formula; system; functional; remark; Zn 1s XPS binding energy shift (initial-state approximation) referenced to the mean of all Zn sites in the defect-free film [eV]; Zn 1s BE shift (initial state only, same atom, defective minus pristine) [eV]
amorphous InGaZnO4 (cooled at 3 K/ps); "Zn atom (bonded to 4 O; 2.47 Å from the defect) at interstitial H (charge -1; as a hydroxyl; nearest metals Ga at 2.4 Å, Zn at 2.5 Å, Ga at 2.5 Å, Zn at 2.7 Å and Zn at 2.8 Å)"; DFT (r2SCAN); "not checked against measurements; a learned potential made the glass; it may ionize in a larger cell; metals trap two of the electrons, and in HSE06 such forms are almost never as stable as charge +1; includes a lasting rearrangement of the glass; without the cell's charged background, about 0.2 eV higher per unit of positive charge; with the core hole its sign may differ"; -0.19; -0.38